Calculated properties

Co4 N1 V4 in Imm2, under uniaxial strain of -3% in the [010] direction
functional: PET-OMat-S (machine-learned potential)
strain energy Es: 5.093 meV/atom
uniaxial normal stress (compression negative): -5.291 GPa

Hf1 O5 W1 in Pc, strained +4.5% in shear between [010] and [100]
functional: DFT-PBE
strain energy Es: 4.166 meV/atom
shear stress σs: 2.082 GPa

AlBNSb in Cm, -1.5% uniaxial strain along [010]
functional: SevenNet-0 (machine-learned potential)
strain energy Es: 1.556 meV/atom
uniaxial normal stress (compression negative): -2.021 GPa

demicheleite-(Cl) (BiSCl), under uniaxial strain of +3% in the [010] direction
functional: PBE+D3(BJ)
strain energy Es: 3.451 meV/atom
uniaxial normal stress (compression negative): 1.504 GPa

A15 Mo3Ga, +1.5% axial strain along [001] at fixed cross-section
functional: PET-OMat-S (machine-learned potential)
strain energy Es: 3.953 meV/atom
uniaxial normal stress (compression negative): 5.331 GPa

Al1 As1 Au1 I1 in R3m, biaxially strained by +0.8% in the (0001) plane
functional: DFT-PBE
strain energy Es: 0.896 meV/atom
average in-plane normal stress (+ tensile, − compressive): 0.637 GPa

Ga6 N5 P1 in Cm, under uniaxial strain of +3% in the [010] direction
functional: DFT-PBEsol
strain energy Es: 7.974 meV/atom
uniaxial normal stress (compression negative): 6.737 GPa

As3 Ga1 In2 in Imm2, biaxially strained by +1% in the (001) plane
functional: DFT-PBE
strain energy Es: 1.147 meV/atom
average in-plane normal stress (+ tensile, − compressive): 0.738 GPa

α-quartz SiO2 in P3221, under uniaxial strain of -2.4% in the [0001] direction
functional: DFT-PBE
strain energy Es: 2.431 meV/atom
uniaxial normal stress (compression negative): -2.136 GPa

TiTaCo6 in P4/mmm, +3.38% shear strain between [110] and [001]
functional: PET-OMat-S (machine-learned potential)
strain energy Es: 6.620 meV/atom
shear stress σs: 5.283 GPa

Cs2LiBiBr6 in Fm-3m, +1% uniaxial strain along [111]
functional: PBE+D3
strain energy Es: 0.390 meV/atom
uniaxial normal stress (compression negative): 0.306 GPa

K2Li8TaNbO10 in P1, -0.8% biaxial strain in the (010) plane
functional: DFT (LDA)
strain energy Es: 0.973 meV/atom
average in-plane normal stress (+ tensile, − compressive): -1.486 GPa